Compound, Space group, Case, Functional, Result
orthorhombic Cd₅S₃Se₂, Immm, -, r²SCAN, lattice constant a 3.918 Å; lattice constant b 5.554 Å; lattice constant c 19.62 Å
orthorhombic Y₂FePt₃Si₄, C222, "La-for-Y substitution (La_Y), sublattice concentration 1/6", r²SCAN, lattice constant a 5.781 Å; lattice constant b 5.786 Å; lattice constant c 9.995 Å; mean distance from the doped site to its 16 nearest neighbours 3.207 Å; change in volume per atom 1.196 %
Ga7Al7O13F, R3, -, r²SCAN, lattice constant a 7.426 Å; lattice constant c 18.69 Å
Li2CoGeS4, Pc, -, r²SCAN, lattice constant a 6.215 Å; lattice constant b 6.517 Å; lattice constant c 9.991 Å
rhombohedral Ti₃WRu₄, R3̄m, -, r²SCAN, lattice constant a 4.345 Å; lattice constant c 21.31 Å
hexagonal CaAu₂In, P6₃/mmc, "Ga-for-In substitution (Ga_In), sublattice concentration 1/8", r²SCAN, lattice constant a 4.715 Å; lattice constant c 9.145 Å; mean distance from the doped site to its 6 nearest neighbours 2.747 Å; change in volume per atom -0.926 %
TaNb₂, -, "(001) surface slab, thickness t ≈ 10 Å", GGA-PBEsol, lattice constant a 3.271 Å; mean distance to the nearest neighbour 2.774 Å; height between the outermost atoms 7.930 Å
211 MAX phase Ti₂AlC, -, "Cd-for-Ti substitution (Cd_Ti), sublattice concentration 1/16", r²SCAN, lattice constant a 3.067 Å; lattice constant c 13.80 Å; mean distance from the doped site to its 3 nearest neighbours 2.440 Å; change in volume per atom 1.223 %